Nb₂WTiO₈ (Pm), +0.8% equibiaxial strain in (001) / r2SCAN / calculated VBM–CBM gap 0.00 eV
W2MoO9 (Cmmm), -1% biaxial strain in the (010) plane / PBE / calculated VBM–CBM gap 0.29 eV
MgCdC$_{2}$S$_{6}$ (R$\bar{3}$), (0001)-plane biaxial strain: -0.5% / PBE / calculated VBM–CBM gap 0.83 eV
HgZnTe2 (P3m1), +1.5% uniaxial strain along [0001], other dimensions held / PBE0 / calculated VBM–CBM gap 1.37 eV